Calculated properties

formula; space group; system; functional; remark; result
(10-10) surface of LaCl3; -; reaction La* + Cl* + HI(g) → LaI* + HCl(g) at a top La atom (originally bonded to 8 Cl), simulation cell with a 1.96 nm² cross-section parallel to the surface; r²SCAN+rVV10; not checked against measurements; reaction energy of the ligand's uptake -0.05 eV
cubic In4AsP3; P-43m; Cu interstitial defect, ordered alloy; DD-RSH-CAM; -; distance from the Cu atom to its nearest neighbour, P (charge +1) 2.46 Å
elemental silicon; -; substitutional Cu, ground-state configuration in each charge state; DFT-r2SCAN; the spin is unsure; "relaxation volume (charge +1, Fermi level at the valence band top) -3.4 Å³; relaxation volume (charge +1, Fermi level at the conduction band bottom) -6.2 Å³; slope of the formation energy with tensile biaxial strain in the (001) plane (charge +1, Fermi level at the valence band top, minimum over orientations) -53 meV/%; slope of the formation energy with tensile biaxial strain in the (001) plane (charge +1, Fermi level at the valence band top, maximum over orientations) 183 meV/%; slope of the formation energy with tensile strain under uniaxial stress along [110] (charge +1, Fermi level at the valence band top, minimum over orientations) -25 meV/%; slope of the formation energy with tensile strain under uniaxial stress along [110] (charge +1, Fermi level at the valence band top, maximum over orientations) 86 meV/%"
gaseous MoMeF5; -; name: pentafluoro(methyl)molybdenum; binary-encounter-Bethe (BEB) theory on Hartree-Fock orbitals with an ωB97M-V threshold; "not checked against measurements; Hartree-Fock's electronic state may differ from DFT's"; "peak total electron-impact ionization cross section 10.4 Å²; electron energy at the peak of the ionization cross section 116 eV"
dissociative electron attachment to gas-phase CuCl(C2H4) producing CuCl⁻ and C2H4; -; -; r²SCAN-D4//ωB97X-D3(BJ); not checked against measurements; thermochemical threshold energy at 0 K 0.48 eV
intermediate in the aqueous cleavage of the Si-C bond of Si(OH)3-CH=CH2 (a cluster model of a low-k film, as made or after a plasma) by F⁻; -; "3 further explicit waters, etchant at 1 mol/L, associative path; at this point: adduct"; ωB97M-V/SMD//B3LYP-D4; -; "Si-C Wiberg bond order (bond to the leaving group) 0.73; intrinsic atomic orbital charge on the central Si 1.80 e; intrinsic atomic orbital charge on the leaving C -0.59 e; Si-F Wiberg bond order (new bond) 0.43"
clean (0001) surface of hexagonal La2O3; -; "Cl atom (in Cl3Hf; bonded to Hf, and to 2 La of the surface) of the adsorbed product of the step HfCl4 → HfCl3* + Cl*, at a coverage of 0.83/nm²"; r²SCAN+rVV10; the product may have lower forms; "bond length Cl-Hf 2.63 Å; shortest bond length Cl-La (to the surface) 3.06 Å; longest bond length Cl-La (to the surface) 3.36 Å; height above the adsorbate-free surface's top heavy atom 1.8 Å"
isolated Be⁰–Te⁰ atom pair; -; lowest of the calculated electronic states; scalar-relativistic r²SCAN; -; "highest occupied orbital energy (1.5 Å apart) -6.64 eV; highest occupied orbital energy (1.6 Å apart) -6.36 eV; highest occupied orbital energy (1.8 Å apart) -5.95 eV; highest occupied orbital energy (2 Å apart) -5.65 eV"
hcp osmium; -; (11-20) surface orientation, in-plane transport direction orthogonal to [0001], no grain boundaries, purely diffuse surface scattering; r²SCAN + a Boltzmann size-effect model; -; "thin-film resistivity at 295 K (5 nm thick) 16.1 μΩ cm; thin-film resistivity at 295 K (10 nm thick) 12.1 μΩ cm; thin-film resistivity at 295 K (20 nm thick) 10.1 μΩ cm"
single GeSe sheet adopting the SnS crystal structure; -; +2% zigzag strain, transverse lattice parameter fixed, optimized from a polar starting geometry; DFT-r2SCAN; not checked against measurements; "2D stress along the armchair axis (positive if tensile) 0.34 N/m; 2D stress along the zigzag axis (positive if tensile) 0.85 N/m"
gaseous ZrHF⁻; -; doublet, anion of: fluorohydridozirconium; ωB97M-V//ωB97X-D3(BJ); -; electronic energy of the quartet relative to the doublet 0.30 eV
TiF3 on the N/Ti-terminated (100) surface of TiN; -; -; optB88-vdW//rev-vdW-DF2; the same calculation in rev-vdW-DF2 missed its lab check; "adsorption energy (negative if bound) -2.79 eV; formation energy (against Ti(s), HF(g) and H2(g)) -6.25 eV"
the gas-phase reaction [Sn(NH2)2]2 → 2 Sn(NH2)2; -; -; CCSD(T)//PBE0-D3(BJ); not checked against measurements; dissociation enthalpy at 298 K 142.5 kJ/mol
O-containing Σ = 17 (530)[001] symmetrical tilt boundary in BCC Mo; -; interstitial, 3.46 solute atoms/nm²; r²SCAN + Landauer transport; "this method missed its lab check on pure metals' clean boundaries; the solute changed the boundary's structure; may not be converged"; "specific resistance added to the clean boundary's 0.219 fΩ m²; specific resistance 1.08 fΩ m²; mean electron reflection probability 56.4 %; Landauer conductance per area 0.5224 ×10¹⁵ S/m²"
Hf(NEtMe)4 adsorbed on amorphous SiO2 with 4.1 F per nm²; -; molecular adsorbate, areal density 0.69 nm⁻²; rev-vdW-DF2//r²SCAN+rVV10; "not checked against measurements; one small patch, and a learned potential made the glass; the surface is metastable, as it has a lower form"; adsorption energy (negative if bound) -1.17 eV
vacant N site near the interface of SiO2 on both polar faces of GaN; -; GaN (000-1) N-face against SiO2, interface 2, 5.9 Å into GaN, site bonded to 4 Ga; DFT-r2SCAN; "one site in one model; one charge is only metastable; the same calculation in HSE06 missed its lab check"; "transition level above valence band of GaN (+2/+1) -0.11 eV; transition level above valence band of GaN (+1/0) 2.37 eV; transition level above valence band of GaN (0/-1) 2.52 eV"
3C-carborundum; F-43m; H interstitial defect, +1 charge state, excluding phonon scattering by free carriers; r²SCAN + T-matrix and Boltzmann transport; "this method missed its lab check on dopants that give free carriers; the defect's scattering is probably a little low; rough, as an atom is too loosely held to be harmonic; its structure depends on the supercell's size"; "threshold defect concentration (lowering the lattice thermal conductivity at 300 K by 10%) 2.1e+18 cm⁻³; threshold defect concentration (lowering the lattice thermal conductivity at 300 K by 50%) 6.4e+19 cm⁻³"
rhombohedral lanthanum aluminium oxide; -; Cu incorporated on the Al sublattice, ground-state configuration in each charge state; DFT-r2SCAN; "rough, as the host's stress is far from linear; not checked against measurements"; "relaxation volume (charge -2, Fermi level at the valence band top) 14.1 Å³; relaxation volume (charge -2, Fermi level at the conduction band bottom) 16.0 Å³; slope of the formation energy with tensile biaxial strain in the (001) plane (charge -2, Fermi level at the valence band top) -292 meV/%; slope of the formation energy with tensile strain under uniaxial stress along [100] (charge -2, Fermi level at the valence band top) -66 meV/%"
amorphous C96H54 (a-C:H, [H] = 36 at.%); -; one H2 molecule; r²SCAN on r²SCAN+rVV10 geometries; "the same calculation in r2SCAN+rVV10 missed its lab check on average over such films; the glass is a bond-switching model"; "barrier to permeation (highest point of the easiest path through the glass, relative to the free gas, median over 5 cells) 0.72 eV; barrier to diffusion (highest point of the easiest path through the glass, relative to the lowest site, median over 5 cells) 0.76 eV"
a single Ir adatom on bare InAs(110); -; -; DFT-PBEsol; "the same calculation in r2SCAN+rVV10 missed its lab check on barriers; the adatom is metastable, as it's lower once it enters or rearranges the surface; it may sink or react before it hops; it lies within the top layers, so is no ordinary adatom; probably depends on the cell's size"; hopping diffusion barrier in the easiest direction 0.731 eV
CH3Cl adsorbed on the Cu (111) facet; -; -; optB88-vdW//rev-vdW-DF2; the same calculation in rev-vdW-DF2 missed its lab check on binding energies; "harmonic free energy of adsorption at 10 Pa (200 °C) 0.66 eV; harmonic free energy of adsorption at 10 Pa (300 °C) 0.86 eV; harmonic free energy of adsorption at 10 Pa (400 °C) 1.06 eV"
Br⁺ fragment ion production via e⁻ + GaHBr2 → GaHBr + Br⁺ + 2e⁻ in the gas phase; -; -; CCSD(T)//ωB97X-D3(BJ); not checked against measurements; thermochemical threshold energy at 0 K 15.41 eV
amorphous Ta2O5 with 4.7 OH/nm²; -; "reaction O-[C3H9Si]* + Hf(NMe2)4 → O-Hf(NMe2)3* + [C3H9Si]NMe2 (Hf(NMe2)4 = tetrakis(dimethylamido)hafnium) at a full inhibitor layer of (dimethylamino)trimethylsilane (bound by SiMe3(NMe2) + H* → SiC3H9* + C2H7N; 3.9 per nm²), 10 Pa gas pressure, 1.27 nm² cell"; transition-state theory on rev-vdW-DF2//r²SCAN+rVV10; "not checked against measurements; from a constrained structure, not a true saddle; one patch of a glass that a learned potential made; the slab has a lower form; with estimated vibrations"; "Arrhenius activation energy of the reaction from the adsorbed state (250 °C) 3.52 eV; log10 of the rate constant of the reaction from the adsorbed state in s⁻¹ (250 °C) -25.4; log10 of the reaction probability per collision (250 °C) -39.7"
gaseous GeMe3(SiH3); -; name: trimethyl(silyl)germane; CCSD(T)//ωB97X-D3(BJ); not checked against measurements; "vertical ionization energy 9.51 eV; adiabatic ionization energy 8.57 eV"
outward diffusion of B at the ferromagnetic Co(0001) surface; -; 2.1 B atoms/nm², from its most stable site 2.15 to 4.3 Å deep to that up to 2.15 Å deep; rev-vdW-DF2; "not checked against measurements; a lower route may have been missed"; "overall barrier (without zero-point energy) 1.68 eV; zero-point correction to the barrier -0.03 eV; rate prefactor (300 °C) 8.7e+12 s⁻¹"
TiBr4 adsorbed on Si/Ti-terminated C54-TiSi2(131) (axes a < b < c); -; -; rev-vdW-DF2; "this method missed its lab check on binding energies; some starts fell apart, so it may be short-lived"; "harmonic free energy of adsorption at 10 Pa (200 °C) -2.19 eV; harmonic free energy of adsorption at 10 Pa (300 °C) -1.92 eV; harmonic free energy of adsorption at 10 Pa (400 °C) -1.65 eV"
gas-phase dissociation Ga(iPr)2 → Ga(iPr) + iPr; -; -; B2GP-PLYP-D3(BJ)//ωB97X-D3(BJ); not checked against measurements; bond dissociation energy at 0 K 1.08 eV
dissociation of Al(N(CH3)2)2Cl* into Al(N(CH3)2)Cl* and N(CH3)2* on Al-terminated γ-TiAl(110); -; -; harmonic transition-state theory on optB88-vdW//rev-vdW-DF2; the same calculation in rev-vdW-DF2 missed its lab check on barriers; "log10 of the forward rate constant in s⁻¹ (200 °C) 4.7; log10 of the forward rate constant in s⁻¹ (300 °C) 6.2; log10 of the forward rate constant in s⁻¹ (400 °C) 7.3; log10 of the backward rate constant in s⁻¹ (300 °C, per site at unit coverages) 6.6; log10 of the reaction probability per collision from the gas (300 °C) 0.0"
gaseous IrOCl; -; name: chlorooxoiridium; binary-encounter-Bethe (BEB) theory on Hartree-Fock orbitals with an ωB97M-V threshold; "not checked against measurements; Hartree-Fock's electronic state may differ from DFT's"; "electron-impact ionization rate coefficient (Maxwellian electrons, kT = 2 eV) 1.4e-16 m³/s; electron-impact ionization rate coefficient (Maxwellian electrons, kT = 3 eV) 1.3e-15 m³/s; electron-impact ionization rate coefficient (Maxwellian electrons, kT = 5 eV) 9.6e-15 m³/s; electron-impact ionization rate coefficient (Maxwellian electrons, kT = 10 eV) 5.5e-14 m³/s"
Cl-loss channel forming GeCl(OH)⁻ in DEA to gaseous GeCl2(OH); -; -; B2GP-PLYP-D3(BJ)//ωB97X-D3(BJ); not checked against measurements; thermochemical threshold energy at 0 K 1.05 eV
tetragonal P42/nmc phase of HfO2 with Al (3.12% of cation sites) and Sc (3.12% of cation sites), charge-balanced by vacancies on 1.56% of the O sublattice; -; fully relaxed Hf30AlScO63 supercell, one special quasi-random structure; r²SCAN+rVV10; the tetragonal cell is distorted, and is tetragonal only on average; "mean Bader charge of Al 2.57 e; mean Bader charge of Hf 2.73 e; mean Bader charge of Sc 2.13 e; mean Bader charge of O -1.38 e"
polar orthorhombic (Pca21) Hf0.5Zr0.5O2 with C on 6.25% of the cation sites; -; stress-free, one quasi-random Hf15Zr15C2O64 cell, single domain, axis 1 the long one and 3 along the polarization as counted from fluorite; r²SCAN+rVV10; not checked against measurements; "piezoelectric constant e33 -0.78 C/m²; piezoelectric constant e31 -1.24 C/m²; piezoelectric constant e32 -1.17 C/m²; piezoelectric constant e15 -0.19 C/m²; piezoelectric constant e24 0.51 C/m²"